Computed values

Crystal, Symmetry, Case, Functional, Remark, Result
PtTe, R-3m, "neutral interstitial O, cell size N_atoms = 28", SCAN, -, D(E) averaged from about 0.4 eV below to about 0.4 eV above E_F 0.405 states/eV per atom
Pt2Ni, P-3m1, "(0001) surface, 12.9 Å thick film", LDA, -, D(E) averaged from about 0.2 eV below to about 0.2 eV above E_F 1.676 states/eV per atom; electron spin polarization in an energy window around E_F -51.43 %; maximum local spin moment 0.861 Bohr magnetons
SnSi5Ge6, Pmm2, "neutral Si vacancy (site 3 of 3), cell size N_atoms = 24", PBEsol, -, mean outward relaxation of the nearest neighbours around the defect -0.206 Å; maximum host-atom displacement 0.354 Å
AlBNP, P-6m2, "neutral B antisite on the P site, cell size N_atoms = 48", LDA, -, cell spin magnetic moment 0.000 Bohr magnetons; maximum local spin moment 0.000 Bohr magnetons
ordered HgSe0.4Te0.6, Imm2, "(100) surface, 6.9 Å thick film", PBE, -, VBM depth below vacuum 5.11 eV
Ru2Pt, Immm, -, PBE, -, D(E) averaged from about 0.2 eV below to about 0.2 eV above E_F 0.846 states/eV per atom; Fermi-surface average of v_F 4.677 10⁵ m/s
GaAl5N6, R3, "neutral Ga antisite on the Al site (site 3 of 3), 48-site supercell, all Δμ = 0 relative to the elemental phases", PW91, doubtful: it includes the strain energy of another functional's geometry, formation energy E_f 2.01 eV
Mn2VPO7, Cm, -, PET-OMat-S (machine-learned potential), -, formation energy referenced to the C2/m phases of Mn2V2O7 and Mn2P2O7 -8.730 meV/atom